Calculated properties

When a C atom (bonded to 3 H and C) of intact adsorbed acetic acid on clean Pd(111) surface (surface concentration Γ = 0.95 nm⁻²) is calculated with PBEsol ΔSCF on r2SCAN+rVV10 geometries (remark: not checked against measurements; the hole is probably overscreened in this small cell; a charge-transfer final state, so the main line may lie higher), the core-level C 1s binding-energy shift (relative to C bonded to 3 H and C in gaseous AcOH, after adding the adsorbate-free surface's work function) is -0.63 eV. We ran PBEsol on the band of the Si-O stretch of OH bonded to Si (2 modes per cell) at the reacting site before the step Hf-O-H* + GaMe3 → Hf-O-GaMe2* + CH4 (earlier: HfCl4 binds at O-H and loses Cl as HCl, then H2O replaces the grafted group's Cl with OH, releasing HCl (three times)) on alpha-cristobalite SiO₂ (101) surface carrying 4.9 × 10¹⁴ single silanols/cm² (1.6 nm² surface cell) (remark: not checked against measurements; rough, from few k-points) and found that its infrared intensity (per cell, summed over both in-plane directions) is 180 km/mol. We ran r2SCAN with a full core hole on the mean spectrum of 8 random O atoms in In-Ga-O in the amorphous phase (In:Ga at. ratio 1:2) (pristine, quenched model 3, 1 eV broadening, energies calibrated against the measured ZnO peak) (remark: not checked against measurements; a learned potential made the glass) and found that its peak cross-section of the O K-edge absorption (1st of 2 peaks) is 0.86 Mb and its peak cross-section of the O K-edge absorption (2nd of 2 peaks) is 0.82 Mb. We ran HSE06-D3(BJ)//r2SCAN+rVV10 on the reaction O-H* + O-Ge(OH)3* → (O)2Ge(OH)2* + H2O (condensation; following O-H* + GeCl4 → O-GeCl3* + HCl and then O-GeCl3* + H2O → O-GeCl2(OH)* + HCl and then O-GeCl2(OH)* + H2O → O-GeCl(OH)2* + HCl and then O-GeCl(OH)2* + H2O → O-Ge(OH)3* + HCl; the grafted Ge is bonded to one O and two OH of the surface) on hydroxylated α-Al₂O₃(0001) (15.3 bridging OH nm⁻²) (cell area 1.37 nm²) (remark: not checked against measurements) and found that its reverse barrier (from the adsorbed products) is 0.64 eV. We ran LAK on r2SCAN geometries on an O atom (bonded to 3 Ga; 2.93 Å from the defect) at an O vacancy holding two H (charge +2; as one H on metal and a hydroxyl; the missing O was bonded to 1 In and 2 Ga; nearest metals Ga at 1.8 Å, Ga at 1.9 Å, In at 2.5 Å, Ga at 3.2 Å and Ga at 3.6 Å) in In-Ga-O in the amorphous phase (In:Ga at. ratio 1:5) (remark: such values missed their lab check; a learned potential made the glass) and found that its quadrupole coupling C_Q of ¹⁷O is 5.55 MHz. We ran r2SCAN on an O atom (bonded to 3 Ga; 3.97 Å from the defect) at an O vacancy with one H 3.5 Å away (charge -1; as H on metal; the missing O was bonded to 2 Ga and 1 Zn; the metals nearest to the vacant site are Ga at 1.3 Å, Ga at 1.8 Å, Zn at 2.1 Å, Ga at 3.2 Å and Ga at 3.5 Å) in Ga-Zn-O in the amorphous phase (Ga:Zn at. ratio 2:1) (remark: such values missed their lab check; a learned potential made the glass; metals trap two of the electrons) and found that its quadrupole coupling C_Q of ¹⁷O is 5.83 MHz and its field-gradient asymmetry η is 0.32. We ran HSE06-D3(BJ)//r2SCAN+rVV10 on the etch step (*Ge)2(*GeH)Ge• + SF4(g) → (*Ge)2(*GeH)GeF + SF3(g) (the dangling bond taking F from SF4) on Ge(100)-2×1 with the dangling bond of every dimer atom saturated by one H (cell area 1.28 nm²) (remark: not checked against measurements; a structure isn't fully relaxed; its electronic state is in doubt) and found that its desorption energy of the gaseous product is 0.22 eV. We ran HSE06 on an N vacancy with added H near the SiO₂/GaN(1-100) interface (within GaN, 0.5 Å from interface no. 1) (remark: one site in one model) and found that its net spin moment (charge state 0) is 0.00 μB, its length of the H atom's shortest bond, to Si (charge state 0) is 1.553 Å and its intrinsic atomic orbital (IAO) charge of the H atom (charge state 0) is -0.23 e.